Calculated properties

Pd4Au5Sn3 (P4/mmm, #123) (spin-unpolarized) was studied in r²SCAN, where its atomic volume equals 17.5 Å3/atom.
LiGaGe-type LiZnSb was studied in r²SCAN, where its modulus of elasticity in shear equals 32 GPa and its Young's modulus equals 78 GPa.
Within r²SCAN, ThMnCo4 (F-43m) is found to have a theoretical energy band gap of 0.00 eV.
Cs2KBiBr6 (C2/m, #12) was studied in r2SCAN+rVV10, where its volumetric mass density equals 4.14 g/cm3 and its atomisation energy per atom equals 2.98 eV per atom.
Ti3Pd (Pm-3n) was studied in r²SCAN (remark: the magnetic order is undecided), where its max. atomic moment equals 0.44 μ_B, its saturation magnetization equals 0.09 T, its magnitude of the spin polarisation of the Fermi-level density of states equals 1 % and its FM stabilisation energy against the most favourable competing order equals -6 meV per magnetic atom.
CaLa3Mn3I (R-3m, #166) was studied in GGA-PBE, where its atomic volume equals 27.0 Å3/atom.
Within r²SCAN, GdPtIn2 (Cmcm, #63) is found to have a volumetric mass density of 10.85 g/cm3, a formation energy ΔEcp relative to the most competing phases of 0 meV/atom, an atomisation energy per atom of 4.48 eV per atom and a DOS(EF) of 0.40 per eV per atom.
Within HSE, CeFeO3 (Pnma) is found to have a theoretical energy band gap of 2.18 eV.
Within r²SCAN, LaAgAs2 (P4/nmm) is found to have a volumetric mass density of 7.26 g/cm3, an atomisation energy per atom of 4.06 eV per atom and a DOS(EF) of 0.207 per eV per atom.
LuUIr2 (Fm-3m, #225) was studied in r²SCAN, where its magnetic moment equals 0.56 μ_B/atom.
Sr4Fe2Al2O11 (Cmmm) was studied in r2SCAN+U, where its theoretical min. direct gap equals 0.96 eV.
OH2Cl (Cm, #8) was studied in r2SCAN+D4, where its theoretical min. direct gap equals 3.29 eV.
Within r2SCAN+U, NiVO(PO4) (C2/m, #12) is found to have a formation energy per atom of -2.25 eV per atom.
Within r²SCAN, LiMnH3 (Pm-3m, #221) is found to have a formation energy per atom of -0.14 eV per atom.
KPdF3 (Pnma, #62) was studied in r²SCAN, where its atomic volume equals 15.2 Å3/atom.
Within r2SCAN+rVV10, Sr2PbFeO6 (P2_1/c, #14) is found to have a formation energy per atom of -2.12 eV per atom.